{"compound": "Sc₄InGaC₂", "space_group": "P6̄m2, #187", "method": "PBEsol", "compression modulus [GPa]": 92}
{"compound": "Na2BaSnCl6", "space_group": "R3", "method": "PBEsol", "compression modulus [GPa]": 19}
{"compound": "Cs3RbNa2As2", "space_group": "P3m1", "method": "PET-OMAD-S (machine-learned potential)", "compression modulus [GPa]": 13}
{"compound": "Zn₂Sn₂P₃As", "space_group": "C2, #5", "method": "PET-MAD-S 1.6 (machine-learned potential)", "compression modulus [GPa]": 64}
{"compound": "K₂AlInTe₄", "space_group": "I4̄2m, #121", "method": "BEEF-vdW", "compression modulus [GPa]": 18}
{"compound": "LaRu₂Si₂N", "space_group": "I4/mmm, #139", "method": "HSE06", "compression modulus [GPa]": 189}
{"compound": "Mg₂Cd₃Se₅", "space_group": "I4̄m2, #119", "method": "PBEsol", "compression modulus [GPa]": 50}
{"compound": "Sr4Te2Br3Cl", "space_group": "Cm", "method": "HSE06+D3(BJ)", "compression modulus [GPa]": 33}
{"compound": "YAuAgIn", "space_group": "F4̄3m, #216", "method": "PET-OMat-S (machine-learned potential)", "compression modulus [GPa]": 81}
{"compound": "CsK₂InCl₆", "space_group": "R3̄, #148", "method": "Hartree-Fock", "compression modulus [GPa]": 13}
{"compound": "W₂Co", "space_group": "Fmmm, #69", "method": "PET-OMAD-S (machine-learned potential)", "compression modulus [GPa]": 295}
{"compound": "Al₃BiSb₂O₆", "space_group": "C2/m, #12", "method": "MACE-MPA-0 (machine-learned potential)", "compression modulus [GPa]": 146}